First-principles data

Within r2SCAN molecular dynamics, one impact of a neutral 5 eV Cl atom on clean monoclinic HfO₂(1̄11) surface (incidence along the surface normal, lateral distance 0.80 Å to the O atom 1.2 Å below the top and 1.59 Å to the Hf atom 1.2 Å below the top, slab temperature 0 K) (remark: one trajectory, not a mean) is found to have a max. Cl depth relative to the highest host atom (positive below, negative above) of -0.16 Å, a closest-approach distance r_min of the projectile to any hafnium atom of 2.08 Å and a closest-approach distance r_min of the projectile to any oxygen atom of 2.05 Å.